First-principles data

ZnC$_4$H$_4$SeS$_3$ (P1) was studied in GGA-PBEsol, where its total (electronic + ionic) dielectric constant equals 5.0. Within GGA-PBEsol, scandium orthoniobate (F-43m) (on the lattice of AlNbO4) is found to have a total (electronic + ionic) dielectric constant of 5.6. defect stannite zinc indium selenide was studied in r²SCAN+D3(BJ)-ATM, where its total (electronic + ionic) dielectric constant equals 10.3. NbTaSr$_2$F$_{14}$ (Pm) was studied in r²SCAN+D3(BJ)-ATM, where its total (electronic + ionic) dielectric constant equals 8.4. In$_3$Na$_3$SeS$_5$ (P31m) was studied in GGA-PBEsol, where its total (electronic + ionic) dielectric constant equals 14.5. Within r²SCAN+D3(BJ)-ATM, LaSeO$_3$Cl (P2$_1$/m) is found to have a total (electronic + ionic) dielectric constant of 8.9. Within GGA-PBEsol, NbCaNO$_2$ (P4mm) is found to have a total (electronic + ionic) dielectric constant of 23.2. Within r2SCAN meta-GGA, K$_2$TeBr$_4$I$_2$ (C2/m) is found to have a total (electronic + ionic) dielectric constant of 8.4. Ca2MgCdO4 (Cmmm) was studied in GGA-PBEsol, where its total (electronic + ionic) dielectric constant equals 19.9. Li$_2$KSbS$_4$ (I-42m) (+4.5% shear strain between [110] and [001]) was studied in GGA-PBEsol, where its total (electronic + ionic) dielectric constant equals 8.1. Within GGA-PBEsol, NiSrF$_6$ (R-3m) (-4.5% biaxial strain in the (11-20) plane) is found to have a total (electronic + ionic) dielectric constant of 11.9. Within GGA-PBEsol, BeZn3Te4 (P-43m) (+3% biaxial strain in the (001) plane, other dimensions held) is found to have a total (electronic + ionic) dielectric constant of 11.5.